First-principles data

Task: estimate the r2SCAN result for Ba2Au2Sn (C2/c).
Answer: volume-normalised absorption cross-section of a small spherical particle in water over 400–700 nm 27 μm²/μm³ and volume-normalised absorption cross-section of a small spherical particle in water over 700–1350 nm 5.8 μm²/μm³